DFT results

We ran transition-state theory on r2SCAN+rVV10 on the reaction O-H* + MoO2Cl2 → O-MoO2Cl* + HCl (first ligand exchange) on Si(111), with one OH on each top Si atom (1.15 nm² cell) (remark: this method missed its lab check on barriers) and found that its log10 k$_{ads}$→TS (k in s⁻¹) at 300 °C is 6.6 and its log10 k$_{ads}$→TS (k in s⁻¹) at 400 °C is 7.6.